Calculated properties

V_O with NH added, near the amorphous La2O3/amorphous SiO2 interface, 1.8 Å deep in a-La2O3, measured from interface 1 by HSE (remark: one site in one model; this method missed its lab check) => 14N isotropic hyperfine interaction at the main spin-bearing atom, charge state +1 23.6 MHz
N on O's site with added F near the interface of amorphous SiO2 on amorphous InGaZnO4 (model 2), 1.5 Å into the amorphous InGaZnO4 from interface 1 by HSE (remark: one site in one model; this method missed its lab check) => 14N isotropic hyperfine interaction at the main spin-bearing atom, charge state -1 32.3 MHz
Al vacancy near the interface of Si3N4 on polar Al0.25Ga0.75N surfaces, 5.8 Å deep in Al0.25Ga0.75N, measured from interface 1 (metal-polar (0001) face of Al0.25Ga0.75N against Si3N4), 4 N neighbours by HSE (remark: one site in one model; the defect moves or rebonds away from this site; this method missed its lab check) => 14N isotropic hyperfine interaction at the main spin-bearing atom, charge state +4 28.0 MHz
Se vacancy with added NH near the interface of amorphous HfO2 on monolayer WSe2, interface 1, 1.6 Å deep in the monolayer WSe2 by HSE06+D3(BJ) (remark: one site in one model; the passivant doesn't stay bonded at the defect; this method missed its lab check) => 14N isotropic hyperfine interaction at the main spin-bearing atom, charge state +1 27.1 MHz
V_Ga near the SiO2/GaN(1-100) interface, d = 6.2 Å from interface 2 into GaN, NN: 4 N by HSE (remark: one site in one model; the defect moves or rebonds away from this site; this method missed its lab check) => 14N isotropic hyperfine interaction at the main spin-bearing atom, charge state +2 65.3 MHz
silicon dangling bond back-bonded to three N atoms with an H atom added, near the interface of Si3N4 on GaN(1-100), 4.5 Å deep in a-Si3N4, measured from interface 1 by HSE (remark: one site in one model; this method missed its lab check) => 14N isotropic hyperfine interaction at the main spin-bearing atom, charge state +1 23.5 MHz
N substituting for O near the a-Al2O3/a-In3GaZn2O8 interface, 6.9 Å from interface 1 in a-In3GaZn2O8, coordinated by 1 Ga, 1 In and 2 Zn by HSE (remark: one site in one model; this method missed its lab check) => 14N isotropic hyperfine interaction at the main spin-bearing atom, charge state +3 18.3 MHz
missing aluminum atom near the interface of Al0.25Ga0.75N coherently grown on GaN(0001), interface 2: N-polar GaN(000-1) in contact with Al0.25Ga0.75N, site 3.5 Å into Al0.25Ga0.75N with 4 N neighbours by HSE (remark: one site in one model; the defect moves or rebonds away from this site; this method missed its lab check) => 14N isotropic hyperfine interaction at the main spin-bearing atom, charge state +2 66.5 MHz
an O vacancy with added NH near the interface of monoclinic HfO2(001) on amorphous SiO2, 0.7 Å into the monoclinic HfO2 from interface 1 by HSE (remark: one site in one model; the passivant doesn't stay bonded at the defect; this method missed its lab check) => 14N isotropic hyperfine interaction at the main spin-bearing atom, charge state +5 7.8 MHz
V_O+N near the SiO2/Si0.75Ge0.25(001) interface, with the Si0.75Ge0.25 strained to Si, at a depth of 0.3 Å in the Si0.75Ge0.25 from interface 1 by HSE (remark: one site in one model; this method missed its lab check) => 14N isotropic hyperfine interaction at the main spin-bearing atom, charge state 0 9.4 MHz